Simulation summary

Task: estimate the DFT (r2SCAN) result for an O atom (bonded to 2 In and 1 Zn; 2.82 Å from the defect) at interstitial H (charge -1; as a hydroxyl; nearest metals Zn at 2.1 Å, Zn at 2.3 Å, Zn at 2.4 Å, In at 2.5 Å and In at 2.7 Å) in amorphous 2:1:3 indium-gallium-zinc oxide (remark: not checked against measurements; a learned potential made the glass; the structure isn't a minimum in HSE06; metals trap two of the electrons, and in HSE06 such forms are almost never as stable as charge +1; includes a lasting rearrangement of the glass; without the cell's charged background, about 0.2 eV higher per unit of positive charge; with the core hole its sign may differ).
Answer: initial-state oxygen 1s core-electron binding energy minus its mean value in the film without defects 0.15 eV and initial-state O 1s core-level binding energy shift relative to the same atom in the defect-free structure 0.18 eV

Task: estimate the DFT (r2SCAN) result for an O atom (bonded to 2 In and 1 Ga; 3.34 Å from the defect) at an O vacancy holding one H (charge +1; as H on metal; the missing O was bonded to 1 In and 2 Ga; nearest metals Ga at 1.8 Å, Ga at 1.9 Å, In at 2.4 Å, Ga at 3.2 Å and Ga at 3.5 Å) in amorphous 1:4:1 indium-gallium-zinc oxide (remark: not checked against measurements; a learned potential made the glass; without the cell's charged background, about 0.2 eV higher per unit of positive charge; with the core hole its sign may differ).
Answer: initial-state oxygen 1s core-electron binding energy minus its mean value in the film without defects -0.15 eV and initial-state O 1s core-level binding energy shift relative to the same atom in the defect-free structure -0.02 eV

Task: estimate the DFT (r2SCAN) result for an O atom (bonded to 1 In, 2 Ga and 1 Zn; 2.85 Å from the defect) at an O vacancy holding two H (charge +2; as one H on metal and a hydroxyl; the missing O was bonded to 2 Ga and 1 Zn; nearest metals Ga at 1.8 Å, Ga at 1.9 Å, Zn at 2.6 Å, Zn at 3.2 Å and Ga at 3.4 Å) in amorphous In-Ga-Zn oxide (In:Ga:Zn = 1:3:6) (remark: not checked against measurements; a learned potential made the glass; without the cell's charged background, about 0.2 eV higher per unit of positive charge; with the core hole its sign may differ).
Answer: initial-state oxygen 1s core-electron binding energy minus its mean value in the film without defects -0.11 eV and initial-state O 1s core-level binding energy shift relative to the same atom in the defect-free structure 0.08 eV

Q: What does DFT (r2SCAN) give for an O atom (bonded to 2 In and 1 Ga; 3.96 Å from the defect) at interstitial H (charge -1; as a hydroxyl; nearest metals Ga at 2.3 Å, Zn at 2.5 Å, Ga at 2.5 Å, Ga at 2.8 Å and Zn at 3.0 Å) in amorphous 1:1:2 indium-gallium-zinc oxide (remark: not checked against measurements; a learned potential made the glass; metals trap two of the electrons, and in HSE06 such forms are almost never as stable as charge +1; includes a lasting rearrangement of the glass; without the cell's charged background, about 0.2 eV higher per unit of positive charge; with the core hole its sign may differ)?
A: The initial-state oxygen 1s core-electron binding energy minus its mean value in the film without defects is -0.33 eV and the initial-state O 1s core-level binding energy shift relative to the same atom in the defect-free structure is -0.30 eV.

Task: estimate the DFT (r2SCAN) result for an O atom (bonded to 3 In and 1 Zn; 3.43 Å from the defect) at an O vacancy holding one H (charge +1; as H on metal; the missing O was bonded to 3 In; nearest metals In at 2.1 Å, In at 2.2 Å, In at 2.2 Å, In at 3.0 Å and In at 3.5 Å) in amorphous 4:1:1 indium-gallium-zinc oxide (remark: not checked against measurements; a learned potential made the glass; without the cell's charged background, about 0.2 eV higher per unit of positive charge; with the core hole its sign may differ).
Answer: initial-state oxygen 1s core-electron binding energy minus its mean value in the film without defects 0.34 eV and initial-state O 1s core-level binding energy shift relative to the same atom in the defect-free structure 0.18 eV

Q: What does DFT (r2SCAN) give for an O atom (bonded to 1 In and 3 Zn; 3.00 Å from the defect) at an O vacancy holding one H (charge -1; as H on metal; the missing O was bonded to 1 In and 3 Zn; nearest metals In at 1.5 Å, Zn at 1.8 Å, Zn at 1.9 Å, Zn at 2.2 Å and In at 3.3 Å) in amorphous In-Zn oxide (In:Zn = 1:3) (remark: not checked against measurements; a learned potential made the glass; it may ionize in a larger cell; metals trap two of the electrons, and in HSE06 such forms are almost never as stable as charge +1; without the cell's charged background, about 0.2 eV higher per unit of positive charge; with the core hole its sign may differ)?
A: The initial-state oxygen 1s core-electron binding energy minus its mean value in the film without defects is 0.01 eV and the initial-state O 1s core-level binding energy shift relative to the same atom in the defect-free structure is 0.15 eV.

Task: estimate the DFT (r2SCAN) result for an O atom (bonded to 2 In and 2 Zn; 2.85 Å from the defect) (the lower in shift of 2 such) at an O vacancy with two H 4.1 and 4.2 Å away (charge 0; as two H on metals; the missing O was bonded to 4 In; the metals nearest to the vacant site are In at 2.3 Å, In at 2.6 Å, In at 2.6 Å, In at 2.8 Å and Zn at 3.0 Å) in amorphous In-Zn oxide (In:Zn = 1:2) (remark: not checked against measurements; a learned potential made the glass; with the core hole its sign may differ).
Answer: initial-state oxygen 1s core-electron binding energy minus its mean value in the film without defects 0.21 eV and initial-state O 1s core-level binding energy shift relative to the same atom in the defect-free structure 0.09 eV

Q: What does DFT (r2SCAN) give for an O atom (bonded to 3 In; 3.57 Å from the defect) at an O vacancy holding one H (charge -1; as H on metal; the missing O was bonded to 2 In and 2 Zn; nearest metals In at 1.6 Å, In at 2.0 Å, Zn at 2.1 Å, Zn at 3.2 Å and Zn at 3.5 Å) in amorphous 5:1:3 indium-gallium-zinc oxide (remark: not checked against measurements; a learned potential made the glass; metals trap two of the electrons, and in HSE06 such forms are almost never as stable as charge +1; without the cell's charged background, about 0.2 eV higher per unit of positive charge; with the core hole its sign may differ)?
A: The initial-state oxygen 1s core-electron binding energy minus its mean value in the film without defects is -0.76 eV and the initial-state O 1s core-level binding energy shift relative to the same atom in the defect-free structure is -0.23 eV.

Task: estimate the DFT (r2SCAN) result for an O atom (bonded to 1 Ga and 2 Zn; 2.92 Å from the defect) at an O vacancy holding one H (charge +1; as H on metal; the missing O was bonded to 2 Ga and 1 Zn; nearest metals Zn at 1.9 Å, Ga at 2.0 Å, Ga at 3.1 Å, Zn at 3.3 Å and Zn at 3.5 Å) in amorphous Ga-Zn oxide (Ga:Zn = 1:1) (remark: not checked against measurements; a learned potential made the glass; without the cell's charged background, about 0.2 eV higher per unit of positive charge; with the core hole its sign may differ).
Answer: initial-state oxygen 1s core-electron binding energy minus its mean value in the film without defects -0.46 eV and initial-state O 1s core-level binding energy shift relative to the same atom in the defect-free structure 0.18 eV

Task: estimate the DFT (r2SCAN) result for an O atom (bonded to 4 In; 2.71 Å from the defect) at an O vacancy holding two H (charge 0; as two H on metals; the missing O was bonded to 3 In; nearest metals In at 1.8 Å, In at 2.3 Å, In at 2.4 Å, In at 3.1 Å and In at 3.3 Å) in amorphous InZnO_x (In/Zn = 5/1) (remark: not checked against measurements; a learned potential made the glass; with the core hole its sign may differ).
Answer: initial-state oxygen 1s core-electron binding energy minus its mean value in the film without defects -0.04 eV and initial-state O 1s core-level binding energy shift relative to the same atom in the defect-free structure -0.04 eV

Q: What does DFT (r2SCAN) give for an O atom (neighbours Ga at 1.81 Å (which has 4 O), Ga at 2.01 Å (6 O), In at 2.22 Å (3 O); 3.68 Å from the defect) at an O vacancy holding one H (charge -1; as H on metal; the missing O was bonded to 1 In and 2 Ga; nearest metals Ga at 1.6 Å, Ga at 2.0 Å, In at 2.2 Å, Ga at 3.3 Å and Ga at 3.3 Å) in amorphous InGaO_x (In/Ga = 1/5) (remark: not checked against measurements; a learned potential made the glass; metals trap two of the electrons, and in HSE06 such forms are almost never as stable as charge +1; without the cell's charged background, about 0.2 eV higher per unit of positive charge; with the core hole its sign may differ)?
A: The initial-state oxygen 1s core-electron binding energy minus its mean value in the film without defects is -0.44 eV and the initial-state O 1s core-level binding energy shift relative to the same atom in the defect-free structure is -0.42 eV.

Q: What does DFT (r2SCAN) give for an O atom (bonded to 1 Ga and 2 Zn; 3.10 Å from the defect) at an O vacancy (charge 0; the missing O was bonded to 2 Ga and 2 Zn; nearest metals Ga at 1.5 Å, Zn at 1.5 Å, Ga at 1.9 Å, Zn at 2.9 Å and Ga at 3.5 Å) in amorphous GaZnO_x (Ga/Zn = 1/2) (remark: not checked against measurements; a learned potential made the glass; with the core hole its sign may differ)?
A: The initial-state oxygen 1s core-electron binding energy minus its mean value in the film without defects is -0.45 eV and the initial-state O 1s core-level binding energy shift relative to the same atom in the defect-free structure is 0.06 eV.

Task: estimate the DFT (r2SCAN) result for an O atom (bonded to 3 In and 1 Ga; 3.73 Å from the defect) at an O vacancy (charge +2; the missing O was bonded to 4 In; nearest metals In at 2.1 Å, In at 2.4 Å, In at 2.4 Å, In at 2.7 Å and In at 3.6 Å) in amorphous 10:1:1 indium-gallium-zinc oxide (remark: not checked against measurements; a learned potential made the glass; without the cell's charged background, about 0.2 eV higher per unit of positive charge; with the core hole its sign may differ).
Answer: initial-state oxygen 1s core-electron binding energy minus its mean value in the film without defects -0.04 eV and initial-state O 1s core-level binding energy shift relative to the same atom in the defect-free structure 0.01 eV

Task: estimate the DFT (r2SCAN) result for an O atom (neighbours In at 2.08 Å (which has 5 O), In at 2.18 Å (6 O), In at 2.18 Å (6 O), In at 2.25 Å (6 O)) in amorphous InGaO_x (In/Ga = 2/1) (defect-free, quenched sample 4) (remark: not checked against measurements; a learned potential made the glass).
Answer: initial-state oxygen 1s core-electron binding energy minus its mean value in the film without defects 0.45 eV

Task: estimate the DFT (r2SCAN) result for an O atom (bonded to 1 In and 3 Zn; 2.66 Å from the defect) at interstitial H (charge +1; as a hydroxyl; nearest metals Ga at 2.4 Å, Zn at 2.5 Å, In at 2.6 Å, In at 3.1 Å and Zn at 3.1 Å) in amorphous InGaZnO4 (cooled at 3 K/ps) (remark: not checked against measurements; a learned potential made the glass; without the cell's charged background, about 0.2 eV higher per unit of positive charge; with the core hole its sign may differ).
Answer: initial-state oxygen 1s core-electron binding energy minus its mean value in the film without defects -0.03 eV and initial-state O 1s core-level binding energy shift relative to the same atom in the defect-free structure 0.22 eV

Q: What does DFT (r2SCAN) give for an O atom (bonded to 1 In and 3 Ga; 2.57 Å from the defect) at an O vacancy holding two H (charge +2; as one H on metal and a hydroxyl; the missing O was bonded to 1 In and 2 Ga; nearest metals Ga at 1.9 Å, Ga at 2.2 Å, In at 2.8 Å, In at 3.4 Å and In at 3.5 Å) in amorphous 3:1:1 indium-gallium-zinc oxide (remark: not checked against measurements; a learned potential made the glass; without the cell's charged background, about 0.2 eV higher per unit of positive charge; with the core hole its sign may differ)?
A: The initial-state oxygen 1s core-electron binding energy minus its mean value in the film without defects is 0.05 eV and the initial-state O 1s core-level binding energy shift relative to the same atom in the defect-free structure is 0.19 eV.

Task: estimate the DFT (r2SCAN) result for an O atom (bonded to 3 In; 2.67 Å from the defect) at interstitial H (charge -1; as a hydroxyl; nearest metals Ga at 2.6 Å, In at 2.6 Å, In at 2.6 Å, Ga at 3.1 Å and In at 3.2 Å) in amorphous InGaO_x (In/Ga = 1/1) (remark: not checked against measurements; a learned potential made the glass; it may ionize in a larger cell; metals trap two of the electrons, and in HSE06 such forms are almost never as stable as charge +1; includes a lasting rearrangement of the glass; without the cell's charged background, about 0.2 eV higher per unit of positive charge; with the core hole its sign may differ).
Answer: initial-state oxygen 1s core-electron binding energy minus its mean value in the film without defects -0.56 eV and initial-state O 1s core-level binding energy shift relative to the same atom in the defect-free structure -0.26 eV

Task: estimate the DFT (r2SCAN) result for an O atom (bonded to 3 In; 1.58 Å from the defect) at interstitial H (charge +1; as a hydroxyl; nearest metals Ga at 2.3 Å, Ga at 2.6 Å, In at 2.7 Å, Ga at 2.8 Å and In at 3.0 Å) in amorphous In-Ga-Zn oxide (In:Ga:Zn = 1:2:1) (remark: not checked against measurements; a learned potential made the glass; without the cell's charged background, about 0.2 eV higher per unit of positive charge; with the core hole its sign may differ).
Answer: initial-state oxygen 1s core-electron binding energy minus its mean value in the film without defects -0.33 eV and initial-state O 1s core-level binding energy shift relative to the same atom in the defect-free structure 0.59 eV

Task: estimate the DFT (r2SCAN) result for an O atom (neighbours Ga at 1.83 Å (which has 4 O), Ga at 1.86 Å (4 O), Zn at 1.89 Å (4 O)) in amorphous GaZnO_x (Ga/Zn = 2/1) (defect-free, quenched sample 5) (remark: not checked against measurements; a learned potential made the glass).
Answer: initial-state oxygen 1s core-electron binding energy minus its mean value in the film without defects 0.03 eV

Q: What does DFT (r2SCAN) give for an O atom (bonded to 1 In and 2 Ga; to 1 In, 2 Ga and 1 Zn without the defect; 2.48 Å from the defect) at an O vacancy holding one H (charge -1; as H on metal; the missing O was bonded to 2 Ga and 2 Zn; nearest metals Ga at 1.8 Å, Zn at 2.2 Å, Ga at 2.4 Å, Zn at 3.3 Å and Ga at 3.6 Å) in amorphous 1:3:2 indium-gallium-zinc oxide (remark: not checked against measurements; a learned potential made the glass; metals trap two of the electrons, and in HSE06 such forms are almost never as stable as charge +1; without the cell's charged background, about 0.2 eV higher per unit of positive charge; with the core hole its sign may differ)?
A: The initial-state oxygen 1s core-electron binding energy minus its mean value in the film without defects is -0.28 eV and the initial-state O 1s core-level binding energy shift relative to the same atom in the defect-free structure is 0.13 eV.

Task: estimate the DFT (r2SCAN) result for an O atom (neighbours In at 2.01 Å (which has 6 O), In at 2.10 Å (5 O), In at 2.14 Å (6 O)) in amorphous In2O3 (a-In2O3) (defect-free, quenched sample 5) (remark: not checked against measurements; a learned potential made the glass).
Answer: initial-state oxygen 1s core-electron binding energy minus its mean value in the film without defects -0.23 eV

Q: What does DFT (r2SCAN) give for an O atom (neighbours Ga at 1.84 Å (which has 4 O), Ga at 1.84 Å (4 O), Zn at 2.06 Å (4 O); 2.35 Å from the defect) at an O vacancy (charge +2; the missing O was bonded to 3 Ga and 1 Zn; nearest metals Zn at 2.3 Å, Ga at 2.4 Å, Ga at 2.5 Å, Ga at 2.6 Å and Ga at 3.2 Å) in amorphous GaZnO_x (Ga/Zn = 5/1) (remark: not checked against measurements; a learned potential made the glass; includes a lasting rearrangement of the glass; without the cell's charged background, about 0.2 eV higher per unit of positive charge; with the core hole its sign may differ)?
A: The initial-state oxygen 1s core-electron binding energy minus its mean value in the film without defects is 0.32 eV and the initial-state O 1s core-level binding energy shift relative to the same atom in the defect-free structure is 0.43 eV.

Task: estimate the DFT (r2SCAN) result for an O atom (bonded to 2 In and 1 Ga; 3.35 Å from the defect) at an O vacancy (charge 0; the missing O was bonded to 3 In and 1 Ga; nearest metals In at 1.7 Å, In at 2.0 Å, Ga at 2.4 Å, In at 2.7 Å and In at 3.6 Å) in amorphous In-Ga oxide (In:Ga = 3:1) (remark: not checked against measurements; a learned potential made the glass; with the core hole its sign may differ).
Answer: initial-state oxygen 1s core-electron binding energy minus its mean value in the film without defects -0.25 eV and initial-state O 1s core-level binding energy shift relative to the same atom in the defect-free structure -0.08 eV

Q: What does DFT (r2SCAN) give for an O atom (bonded to 1 In, 1 Ga and 1 Zn; 3.17 Å from the defect) at an O vacancy (charge 0; the missing O was bonded to 1 In, 1 Ga and 1 Zn; nearest metals Zn at 1.5 Å, Ga at 1.7 Å, In at 2.5 Å, In at 3.1 Å and Ga at 3.4 Å) in amorphous 3:2:1 indium-gallium-zinc oxide (remark: not checked against measurements; a learned potential made the glass; with the core hole its sign may differ)?
A: The initial-state oxygen 1s core-electron binding energy minus its mean value in the film without defects is 0.08 eV and the initial-state O 1s core-level binding energy shift relative to the same atom in the defect-free structure is -0.03 eV.